According to PBE+D3, Bi3SbTe6 in #160 (under biaxial strain of -0.8% in the (0001) plane) has an energy relative to the unstrained cell of 0.946 meV/atom and a mean in-plane stress, positive in tension of -0.560 GPa.
According to DFT-PBEsol, monoclinic LiYO2 in #14 (uniaxial strain ∥ [010]: -2.4%) has an energy relative to the unstrained cell of 3.145 meV/atom and a uniaxial stress, positive in tension of -3.212 GPa.
At the PET-OMAD-S (machine-learned potential) level, a two-dimensional (2D) nanosheet of TaS2 (under an in-plane biaxial strain of +1.2%) shows an energy relative to the unstrained cell of 3.830 meV/atom and a mean in-plane stress, positive in tension of 1.578 N/m.
According to GFN1-xTB (tight binding), NiSi2 in Fm-3m (-2.25% uniaxial strain along [110]) has an energy relative to the unstrained cell of -2.488 meV/atom and a uniaxial stress, positive in tension of 1.865 GPa.